Simulation summary

According to DFT (r2SCAN), MnFeCo2Ge2 (Pmc21) (1 + 1 superlattice) (remark: doubtful: two programs disagree under PBEsol) has an extinction coefficient at 589 nm of 3.367.